{"formula": "La₃RhTe₂", "sg": "I4/mmm, no. 139", "xc": "DFT-PBEsol", "remark": "without LO-TO splitting", "ω_max(Γ) [cm-1]": 150}